Simulation summary

Pb<sub>3</sub>O<sub>2</sub>I<sub>2</sub> [#62] by r2SCAN and r2SCAN+rVV10 => highest polar longitudinal optical phonon frequency 481 1/cm
ErSeI [#59] by r2SCAN and r2SCAN+rVV10 => highest polar longitudinal optical phonon frequency 228 1/cm